## Li13Cu4Cl9 (space group Cmmm), wavelength: 729, thickness: 10
r2SCAN results
polarization contrast in reflectance at 729 nm: 53 points